Computed values

LaNiSb [P63/mmc] was studied in HSEsol+SOC, where its density of electronic states g(E) within roughly 0.2 eV on either side of the Fermi level equals 0.270 states/eV per atom.
Mg2YCo2 [I4/mmm] was studied in DFT-r2SCAN, where its density of electronic states g(E) within roughly 0.2 eV on either side of the Fermi level equals 0.830 states/eV per atom, its spin polarisation in the vicinity of the Fermi level equals -35.95 % and its maximum local spin moment equals 1.643 Bohr magnetons.
Within DFT-HSE06, Ta3Mo5 [P4/mmm] (remark: doubtful: the k-mesh, or the interpolation on it, may be too coarse) is found to have a density of electronic states g(E) within roughly 0.2 eV on either side of the Fermi level of 0.415 states/eV per atom.
Within DFT (LDA), Mg4IrPtSi2 [P-6m2] is found to have a density of electronic states g(E) within roughly 0.2 eV on either side of the Fermi level of 0.163 states/eV per atom.